[ωB97X-D3(BJ)] product complex of the gas-phase silylation ScCp2Cl + SiH4 → Sc(SiH3)Cp2 + HCl, 2S+1 = 1: length of the Sc–Cl bond that is cleaved in the reaction = 2.78 angstrom, Sc-Cl MBO (bond broken on reaction) = 0.39, length of the H–Si bond that is cleaved in the reaction = 2.39 angstrom, H-Si MBO (bond broken on reaction) = 0.06, Sc–Si distance (bond formed in the reaction) = 2.71 angstrom, Sc-Si Mayer bond order (bond formed by the reaction) = 0.81